Calculated properties

* thermal ALD of Ir on Ir(100) from Ir(C2H4)2Cp, then O2, then H2, doses: 10 Pa for 2 s then 100 Pa for 10 s then 100 Pa for 10 s, with 5 s purges: a mean-field microkinetic model on rev-vdW-DF2 (worse than guessing on published processes) (remark: this model missed its lab check; the model has no sink for the precursor's carbon, so any that stays limits growth; etching; that may be false, as this functional puts deposition too far uphill; the outcome rests on a by-product's vapour pressure, which is very unsure; etching may be this functional's error) net Ir growth per cycle (400 °C) -5.2 atoms/nm²